GaAlAg2S4 (space group I-4) was studied in SevenNet-l3i5+D3(BJ) (machine-learned potential), where its vt (polycrystal) equals 1.809 km/s and its Debye temperature from elastic constants equals 220.8 K. NiSc2As (space group Amm2) was studied in PBEsol, where its vt (polycrystal) equals 3.452 km/s and its Debye temperature from elastic constants equals 442.6 K. AcCN2F (space group P21/m) was studied in PBEsol, where its vt (polycrystal) equals 2.298 km/s and its Debye temperature from elastic constants equals 315.5 K. Within PET-OMAD-S (machine-learned potential), Zn2PSb2As (space group Cc) is found to have a vt (polycrystal) of 2.016 km/s and a Debye temperature from elastic constants of 230.5 K. Within HSEsol, Na2LaSbTe2S2 (space group P2/m) is found to have a vt (polycrystal) of 2.171 km/s and a Debye temperature from elastic constants of 234.9 K. WMo3Ba6O18 (space group R3) was studied in PET-OMAD-S (machine-learned potential), where its vt (polycrystal) equals 2.067 km/s and its Debye temperature from elastic constants equals 283.4 K. Within PBEsol, InLiCa10 (space group P-1) is found to have a vt (polycrystal) of 2.247 km/s and a Debye temperature from elastic constants of 224.5 K. IrNb3Ru6Cu6 (space group P3m1) was studied in PET-OMat-S (machine-learned potential), where its vt (polycrystal) equals 2.651 km/s and its Debye temperature from elastic constants equals 365.8 K. ordered AlSb0.25P0.75 (space group P-43m) was studied in SOGGA11, where its vt (polycrystal) equals 3.393 km/s and its Debye temperature from elastic constants equals 400.7 K. Within r2SCAN, Ga2InBNP3 (space group P1) is found to have a vt (polycrystal) of 3.782 km/s and a Debye temperature from elastic constants of 490.4 K. Y6MgZn3Ga2 (space group Cm) was studied in SevenNet-l3i5 (machine-learned potential), where its vt (polycrystal) equals 1.998 km/s and its Debye temperature from elastic constants equals 233.2 K. Within PET-MAD-S 1.6 (machine-learned potential), Sn2KSe2S2 (space group P1) is found to have a vt (polycrystal) of 1.494 km/s and a Debye temperature from elastic constants of 157.1 K. NiCoRh4Mo2 (space group Ima2) was studied in MACE-MPA-0 (machine-learned potential), where its vt (polycrystal) equals 3.422 km/s and its Debye temperature from elastic constants equals 476.4 K. TaNb5S8 (space group Pm) was studied in PET-MAD-S 1.6 (machine-learned potential), where its vt (polycrystal) equals 3.147 km/s and its Debye temperature from elastic constants equals 386.2 K. In3MgLaSr3 (space group R3m) was studied in PET-MAD-S 1.6 (machine-learned potential), where its vt (polycrystal) equals 1.964 km/s and its Debye temperature from elastic constants equals 202.7 K. Al3Ni4Co (space group Cmmm) was studied in EAM (force field) (remark: doubtful: it relaxed to a cell whose proportions differ from the given one's by over 8%), where its vt (polycrystal) equals 3.208 km/s and its Debye temperature from elastic constants equals 473.3 K. Within MACE-MPA-0 (machine-learned potential), Sn2VO6 (space group C2/m) is found to have a vt (polycrystal) of 3.107 km/s and a Debye temperature from elastic constants of 447.8 K. Within PET-MAD-S 1.6+D3(BJ) (machine-learned potential), AgCu3Ca4Te4F4 (space group I-42m) is found to have a vt (polycrystal) of 1.739 km/s and a Debye temperature from elastic constants of 218.5 K. Ni2Pd2CaSr3As8 (space group Cm) was studied in MACE-MPA-0 (machine-learned potential), where its vt (polycrystal) equals 2.035 km/s and its Debye temperature from elastic constants equals 246.2 K. Within SevenNet-l3i5 (machine-learned potential), InCdAg3Au4 (space group Cm) is found to have a vt (polycrystal) of 0.732 km/s and a Debye temperature from elastic constants of 93.62 K. Cu2SiSe3 (space group Cmc2_1) was studied in PBEsol, where its vt (polycrystal) equals 2.400 km/s and its Debye temperature from elastic constants equals 293.6 K. Within PET-OMAD-S (machine-learned potential), Sr4Li4As3P (space group Pm) is found to have a vt (polycrystal) of 2.670 km/s and a Debye temperature from elastic constants of 312.9 K. AlZrHf2N (space group Cmc2_1) was studied in r2SCAN, where its vt (polycrystal) equals 3.286 km/s and its Debye temperature from elastic constants equals 422.0 K. Within r2SCAN, AuAgSb2Te2 (space group Cm) is found to have a vt (polycrystal) of 1.409 km/s and a Debye temperature from elastic constants of 152.6 K.